DFT results

Task: estimate the r2SCAN+rVV10 result for a Li3P(0001)/WS2(0001) junction.
Answer: work of separation (WoS) 0.391 J/m², minimum atom–atom distance between film and substrate 2.48 Å and interfacial dipole shift -1.18 eV